Computed values

YMgAg [P-62m]
functional: r²SCAN
optical reflectivity R at 450 nm: 58 %
optical reflectivity R at 550 nm: 66 %
optical reflectivity R at 633 nm: 66 %
optical reflectivity R at 650 nm: 66 %